Simulation summary

According to HSE06@PBE, a sheet of InGaSSe (+1.5% biaxial strain in its plane) has a theoretical minimum vertical band gap of 2.874 eV.

According to optB86b-vdW, YB12 (Fm-3m) has a mean density of states in a window of roughly ±0.4 eV centred on EF of 0.077 states/eV per atom.

At the MACE-MPA-0 (machine-learned potential) level, Mo4CrMn3 (P4/mmm) (+3% biaxial strain in the (001) plane) shows a strain energy of 23.27 meV atom⁻¹ and an average in-plane normal stress (+ tensile, − compressive) of 8.786 GPa.

At the LDA (VWN) level, Au2CdZn (P4/mmm) (input structure: Cmmm, No. 65) (remark: doubtful) shows an average vF of 13.89 10⁵ m/s.

According to DFT-r2SCAN, PtPd2Te3Se3 (P3m1) has a mean atomic volume of 22.8 Å³/atom.

At the DFT-HSE06 level, Zn6TeS5 (P31m) (remark: doubtful: it includes the strain energy of another functional's geometry) shows a heat of formation of -0.85 eV atom⁻¹.

According to DFT-HSE06, InAl5As3Bi3 (P3m1) (remark: doubtful: the gap is so narrow that the bands may be inverted) has a hole conductivity effective mass (directional harmonic mean) of 0.091 m₀.

At the BEEF-vdW level, Co2Pt2Ni3 (Cm) shows a magnetization M of 0.91 Bohr magnetons per atom.

According to PET-OMat-S (machine-learned potential), RuIrCo (P3m1) has a C44 of 114.4 GPa, a νH of 0.257, a longitudinal sound velocity vl (polycrystalline) of 5.411 km/s, a transverse sound velocity vt of the polycrystalline aggregate of 3.095 km/s and a Debye characteristic temperature from elastic data of 433.2 K.

According to DFT-PBEsol, Mg3HgZn2S6 (P1) (Cm configuration, 40% heteroatomic pairs) has a relative energy vs. the Cm ordering with 33% heteroatomic pairs of 0.851 meV atom⁻¹.

At the r²SCAN+SOC level, Hf2V3Mo2 (R-3m) shows a mean density of states in a window of roughly ±0.2 eV centred on EF of 1.307 states/eV per atom.

At the r²SCAN+rVV10 level, a freestanding sheet of GeBi2Se4 (remark: doubtful) shows an E_vac − E_CBM of 4.76 eV.

According to MACE-MPA-0 (machine-learned potential), Nb3TaTi4 (P4/mmm) (remark: doubtful: it relaxed to a cell whose proportions differ from the given one's by over 8%) has a GH of 16.02 GPa, an aggregate Young's modulus Y (VRH) of 45.74 GPa, a C11 of 114.4 GPa, a C12 of 104.5 GPa, a C13 of 88.67 GPa and a C33 of 162.6 GPa.

At the MACE-MPA-0 (machine-learned potential) level, Sr2CoH5 (I4mm) (keeping the Sr2IrH5 lattice) shows an incompressibility of 33 GPa.

At the PET-OMAD-S (machine-learned potential) level, In3Ga4SbAs6 (R3m) ((0001) plane strained biaxially by -1%) shows a mean atomic volume of 25.5 Å³/atom.

At the DFT-HSE06 level, NaCl-type ScSe shows a theoretical bandgap of 0.00 eV.

At the DFT-HSE06 level, NbTi2SiC4 (P3m1) (remark: doubtful: it includes the strain energy of another functional's geometry) shows a heat of formation of -0.15 eV atom⁻¹.

Measurements on DyOF (R-3m) find a = 3.819, c = 19.04 Å (rhombohedral, hexagonal axes). Measurements on DyOF (phase not stated) find a density of 8.18 g/cm³. At the DFT-PBEsol level, rhombohedral DyOF shows an a-axis lattice constant of 3.786 Å, a c-axis lattice parameter of 18.90 Å, a mass density of 8.387 g cm⁻³ and a mean distance to the closest neighbouring atom of 2.304 Å.

At the DFT-r2SCAN level, CsRbOsO4 (C2) shows an average electron effective mass of 3.33 m₀.

As measured, PbTiS3 (tetragonal) has a density of 5.6 g/cm³ (experimental density). At the DFT-r2SCAN level, PbTiS3 (Pm-3m) shows a mass density of 5.407 g cm⁻³, a mean distance to the closest neighbouring atom of 2.577 Å, an a-axis lattice constant of 4.760 Å and an average S-site bond length (2 nearest neighbors) of 2.380 Å.

According to r²SCAN+D3(BJ), montroydite (HgO) (Pnma) (-0.8% uniaxial strain along [010]) (remark: doubtful) has a hole conductivity effective mass (directional harmonic mean) of 1.244 m₀.

At the DFT-HSE06 level, Cr4AlN3 (P6_3/mmc) shows a theoretical bandgap of 0.00 eV.

At the DFT-r2SCAN level, Ru2Cu7Al3 (I-4m2) ((001) plane strained biaxially by +3%) shows an a-axis lattice constant of 3.796 Å, a c-axis lattice parameter of 20.91 Å, a mass density of 8.024 g cm⁻³, a mean distance to the closest neighbouring atom of 2.539 Å, a shortest Cu–neighbor distance in the first coordination shell of 2.502 Å and a longest center-to-vertex distance in the Cu coordination polyhedron of 2.686 Å.

According to WC, VPt (Pm-3m) has a mean density of states in a window of roughly ±0.2 eV centred on EF of 1.786 states/eV per atom, an average vF of 3.008 10⁵ m/s, a near-EF spin polarization of 43.94 % and a max. atomic spin moment ms of 1.507 μ_B.